DFT results

Q: What does PBEsol give for LuTaS4 (C2/c) (remark: doubtful: the gap is so narrow that the bands may be inverted)?
A: The directionally averaged hole effective mass (harmonic mean) is 0.337 m_e.

Q: What does PBEsol give for Ba2YLuO5 (P1) (remark: doubtful)?
A: The directionally averaged hole effective mass (harmonic mean) is 0.907 m_e.

Task: estimate the PBEsol result for Al5P2Sb3 (R3m, no. 160).
Answer: directionally averaged hole effective mass (harmonic mean) 0.228 m_e, Voigt–Reuss–Hill shear modulus 33.53 GPa, aggregate Young's modulus Y (VRH) 85.36 GPa, elastic tensor component C11 111.8 GPa and elastic tensor component C12 38.86 GPa

Task: estimate the EV93 result for Al2MgGeO6 (R3, no. 146) (remark: doubtful).
Answer: directionally averaged hole effective mass (harmonic mean) 2.285 m_e

Q: What does mTASK give for MgSrBa2S4 (Cmmm, no. 65) (remark: doubtful)?
A: The directionally averaged hole effective mass (harmonic mean) is 0.697 m_e.

Task: estimate the LDA result for Ga2Al2AsSb3 (Pmm2, no. 25) (remark: doubtful: the gap is so narrow that the bands may be inverted).
Answer: directionally averaged hole effective mass (harmonic mean) 0.111 m_e

Task: estimate the r2SCAN result for InScY2N4 (Pmmm, no. 47).
Answer: directionally averaged hole effective mass (harmonic mean) 0.437 m_e

Q: What does BLYP give for Ag3Cs3P2 (R-3m, no. 166) (remark: doubtful: it relaxed to a cell whose proportions differ from the given one's by over 8%)?
A: The directionally averaged hole effective mass (harmonic mean) is 0.911 m_e.

Q: What does LDA give for HfSr2S4 (I4/mmm, no. 139) (remark: doubtful: the gap is so narrow that the bands may be inverted)?
A: The directionally averaged hole effective mass (harmonic mean) is 0.732 m_e.

Q: What does PBEsol give for AlGaIn4P2As4 (P1, no. 1)?
A: The directionally averaged hole effective mass (harmonic mean) is 0.111 m_e, the Voigt–Reuss–Hill shear modulus is 31.96 GPa, the aggregate Young's modulus Y (VRH) is 82.09 GPa, the highest zone-center phonon frequency of the computed cell is 375.4 cm⁻¹, the mixing energy relative to Ga5AlP2As4 and In5AlP2As4 in the R3 structure is 6.829 meV atom⁻¹ and the Poisson's ratio νH in the Hill approximation is 0.284.

Q: What does vdW-DF3-opt2 give for Al2In6P5As3 (Cm, no. 8)?
A: The directionally averaged hole effective mass (harmonic mean) is 0.115 m_e.

Q: What does MS1 give for BiCdMgK3O6 (C2, no. 5) (remark: doubtful)?
A: The directionally averaged hole effective mass (harmonic mean) is 2.052 m_e.

Q: What does PBEsol give for Ga2TeS5 (P1, no. 1) (remark: doubtful: two programs disagree under PBEsol)?
A: The directionally averaged hole effective mass (harmonic mean) is 1.399 m_e.

Q: What does r2SCAN+D3(BJ) give for Ba4BiSbO8 (Cmmm)?
A: The directionally averaged hole effective mass (harmonic mean) is 0.992 m_e.

Q: What does PBEsol give for NbTaO2Br4I2 (Cm, no. 8)?
A: The directionally averaged hole effective mass (harmonic mean) is 1.412 m_e.

Q: What does LDA give for HgCa2I4 (R-3m, no. 166)?
A: The directionally averaged hole effective mass (harmonic mean) is 0.609 m_e.

Task: estimate the TASK result for Al3InAs2SbP (Pm, no. 6).
Answer: directionally averaged hole effective mass (harmonic mean) 0.252 m_e

Task: estimate the r2SCAN+D3(BJ)-ATM result for CaSr5GeO8 (Immm, no. 71) (remark: doubtful).
Answer: directionally averaged hole effective mass (harmonic mean) 1.284 m_e

Task: estimate the r2SCAN+rVV10 result for HgSc2Se2Te2 (C2).
Answer: directionally averaged hole effective mass (harmonic mean) 1.627 m_e

Q: What does r2SCAN give for TiCs2TeO6 (Fm-3m, no. 225)?
A: The directionally averaged hole effective mass (harmonic mean) is 1.265 m_e.

Q: What does PBEsol give for AlGa2As3 (C222, no. 21)?
A: The directionally averaged hole effective mass (harmonic mean) is 0.128 m_e, the Voigt–Reuss–Hill shear modulus is 41.80 GPa, the aggregate Young's modulus Y (VRH) is 104.7 GPa, the Poisson's ratio νH in the Hill approximation is 0.252 and the estimated Vickers hardness (empirical correlation) is 6.312 GPa.

Q: What does WC give for PbSrSe2 (P4/mmm, no. 123)?
A: The directionally averaged hole effective mass (harmonic mean) is 0.140 m_e, the Voigt–Reuss–Hill shear modulus is 27.14 GPa, the aggregate Young's modulus Y (VRH) is 68.93 GPa, the elastic tensor component C11 is 86.62 GPa and the elastic tensor component C12 is 48.11 GPa.

Q: What does GAM give for YInO3 (Pnma)?
A: The directionally averaged hole effective mass (harmonic mean) is 1.434 m_e.

Task: estimate the PBEsol result for GaAuHf (F-43m, no. 216).
Answer: directionally averaged hole effective mass (harmonic mean) 0.713 m_e, Voigt–Reuss–Hill shear modulus 55.65 GPa, aggregate Young's modulus Y (VRH) 147.0 GPa, elastic tensor component C11 186.4 GPa and elastic tensor component C12 111.6 GPa

Task: estimate the WC result for Ba3STe2 (P-3m1).
Answer: directionally averaged hole effective mass (harmonic mean) 0.454 m_e

Task: estimate the r2SCAN result for IrCsSe2 (P6_3/mmc, no. 194).
Answer: directionally averaged hole effective mass (harmonic mean) 0.754 m_e

Q: What does LDA give for Sc2InYN4 (P4mm) (remark: doubtful: the gap is so narrow that the bands may be inverted)?
A: The directionally averaged hole effective mass (harmonic mean) is 0.400 m_e.

Q: What does TM give for Ag3FrS2 (P-3m1, no. 164) (remark: doubtful: it relaxed to a cell whose proportions differ from the given one's by over 8%)?
A: The directionally averaged hole effective mass (harmonic mean) is 0.566 m_e.

Task: estimate the r2SCAN result for LaNa2CsBr6 (R3, no. 146) (remark: doubtful).
Answer: directionally averaged hole effective mass (harmonic mean) 2.325 m_e

Task: estimate the PBEsol result for IrCdRbBr6 (P312, no. 149) (remark: doubtful).
Answer: directionally averaged hole effective mass (harmonic mean) 2.355 m_e

Q: What does r2SCAN give for CdBiSbTe (R3m)?
A: The directionally averaged hole effective mass (harmonic mean) is 0.207 m_e.

Task: estimate the PBEsol+D3 result for Mg2Be2STe3 (P-4m2, no. 115) (remark: doubtful).
Answer: directionally averaged hole effective mass (harmonic mean) 0.534 m_e